Within r2SCAN meta-GGA, Nb4Ni4SiGe3 (I4mm) is found to have a unit cell dimension a of 5.097 angstrom, a length of lattice vector c of 12.99 angstrom, a volumetric mass density of 8.391 g/cc, a mean nearest-neighbour (NN) spacing of 2.435 angstrom, a minimum distance from Ge to its nearest neighbors of 2.357 angstrom and a largest Ge–ligand distance in the first coordination shell of 2.693 angstrom.